According to hybrid DFT (HSE06), CaLaAuNi (space group Amm2, #38) has a density of states within about 0.2 eV of the Fermi level of 0.570 states/eV per atom and a mean Fermi velocity of 4.526 10⁵ m/s.